DFT results

RPBE//r2SCAN+rVV10 run on OH-terminated a-SiO2 with 1.4 HF/nm² adsorbed (rearranged structure), removal of one surface atom as H2O(g), 1.45 nm² surface cell (remark: not checked against measurements; a rebuilt layer, which a real surface needn't reach; an upper bound; one patch of a glass that a learned potential made) finished: minimum removal energy over the sites sampled, any ligands coming from the surface = 0.34 eV
rev-vdW-DF2//r2SCAN+rVV10 run on β-Si3N4(0001) slab with 6.0 NH2 and 6.0 NH surface sites per nm², reaction NH2* + aniline → NHPh* + NH3 (surface group's replacement), 1.50 nm² supercell (remark: not checked against measurements) finished: E(pre-reaction complex) − E(surface) − E(gas-phase reactant) = -0.52 eV, reaction energy after byproduct desorption, relative to the separated reactants = 0.21 eV, reaction energy ΔE at the best site sampled, with reactants and products at infinite separation = -0.25 eV, ΔE_rxn from separated reactants to products still adsorbed on the surface = 0.00 eV, energy of desorption of the volatile reaction product = 0.21 eV
HSE06 + transition-state theory with a kT/h prefactor run on (Ge)(O)(Si)Si dangling-bond center, with the DB on the central Si, near the SiO2/Si0.5Ge0.5(001) interface (Si0.5Ge0.5 coherently strained to Si), 0.7 Å into the Si0.5Ge0.5 from interface 2, total charge 0, reaction: Si-H → H in one of that atom's back bonds (remark: one path at one site in one model; this method missed its lab check) finished: common logarithm of the forward rate coefficient in s⁻¹, with zero-point correction, at 125 °C = -10.8, common logarithm of the forward rate coefficient in s⁻¹, with zero-point correction, at 400 °C = -0.9
HSE run on rutile tin dioxide (P42/mnm), complex formed by zinc substituting for tin and gallium substituting for tin, charge -2, spin 1/2, about Cs symmetry, nucleus: Sn with 6 O at 2.06 to 2.07 Å, 4.82 Å from the atom with the most spin, mean of 2 alike (remark: the isotropic part lacks core polarization) finished: a_iso(¹¹⁹Sn) = 8.21 MHz, anisotropic part (A∥ − a)/2 of the ¹¹⁹Sn hyperfine interaction = -0.70 MHz
PBEsol on rescaled r2SCAN geometries run on Ta2N (P-31m), Ar trapped at a vacancy of N, the lowest of the inequivalent N sites, Ar next to 4 Ta and 2 N, host Ta displaced off the lattice sites, including the vacancy's formation, Ar taken from Ar gas, removed N referred to the pure element (remark: not checked against measurements) finished: E_sol (no ZPE) = 13.77 eV, solution energy including r2SCAN zero-point energy = 13.82 eV
HSE run on 4H-SiC (P63mc), As on Si's site next to Be on Si's site, 4H polytype, charge 0, spin 1/2, on the hexagonal site of Si and the quasi-cubic site of Si, about C1 symmetry finished: summed spin population Σρ(As) = 0.00 electrons, summed spin population Σρ(Be) = 0.06 electrons, summed spin population Σρ(C) = 0.90 electrons, summed spin population Σρ(Si) = 0.04 electrons
r²SCAN run on indium zinc oxide (amorphous, 1 In per 1 Zn), nearest metal to an H on metal at an O vacancy holding two H (charge 0) (remark: such values missed their lab check; a learned potential made the glass; some sites aren't minima in HSE06; some sites include a lasting rearrangement of the glass) finished: average magnitude of C_Q(⁶⁷Zn) over 5 such Zn sites = 21.0 MHz, 5-site minimum of the magnitude of C_Q = eQV_zz/h for Zn-67 where the atom in question is Zn = 10.1 MHz, max abs(C_Q) of ⁶⁷Zn over 5 sites where the atom is Zn = 33.0 MHz, variability (1 SD) in the magnitude of the ⁶⁷Zn QCC (C_Q) across 5 Zn-occupied sites = 8.3 MHz
r2SCAN ΔSCF run on amorphous oxide with a metal composition of In:Ga:Zn = 3:2:1, Ga atom (neighbours O at 1.82, 1.88 and 1.94 Å; H at 1.51 Å; nearest metal Zn at 2.76 Å; 1.51 Å from the defect) at an O vacancy holding two H (charge 0; as two H on metals; the missing O was bonded to 1 In and 2 Ga; nearest metals Ga at 2.1 Å, In at 2.1 Å, Ga at 2.4 Å, Ga at 3.2 Å and In at 3.7 Å) (remark: not checked against measurements; a learned potential made the glass) finished: gallium 2p core-level binding energy minus its mean value in the film without defects = -0.01 eV
LAK on r2SCAN geometries run on rutile GeO2 (P42/mnm) doped with Si on 2.08% of the Ge sites (7.5×10²⁰ cm⁻³), periodic charge-neutral doping, pristine r2SCAN lattice constants, SOC not included (remark: not checked against measurements) finished: electron–dopant scattering potential (rms matrix element × cell volume) for states 0.62 Å⁻¹ apart and 1.07 eV from the band edge = 41 eV Å³
dielectric-dependent r2SCAN hybrid on r2SCAN geometries run on Si (silicon) (Fd-3m), N_i at the core of the vacancy-type Frank partial dislocation, Burgers vector 1/3⟨111⟩, line along ⟨110⟩, fault plane (111), core structure: 5/7 ring, with every atom fourfold, one defect per 15.4 Å of line (remark: the same calculation in r2SCAN missed its lab check) finished: dislocation binding energy of the defect with charge 0, positive if attractive = 2.51 eV
HISS run on vacant O site near the boundary between non-crystalline Al2O3 and non-crystalline InGa3Zn2O8, 2.3 Å into the amorphous InGa3Zn2O8 from interface 2, total charge 0, reaction: the O vacancy + H2 → 2 H on its cations (remark: one path at one site in one model; only one step of a longer route, starting from an intermediate; not checked against measurements) finished: forward reaction barrier = 0.54 eV, activation energy of the reverse reaction = 1.63 eV, reaction energy = -1.10 eV
r2SCAN+rVV10 run on bare Ir(111) surface, band of the bend of CH bonded to two C and Ru (mixed with the rock of CH2 bonded to two C; the 4th highest in wavenumber of 5 such; 8 modes per cell) at the reacting site after the step Ru(EtCp)2 → C14H17Ru* + H* (Ru(EtCp)2 dissociates at a C-H bond of an ethyl's CH3), cell area 1.0 nm² (remark: such values missed their lab check in r2SCAN+rVV10; the product may have lower forms) finished: harmonic vibrational frequency of the band's lowest mode = 833 cm-1, highest harmonic normal-mode frequency within the band = 927 cm-1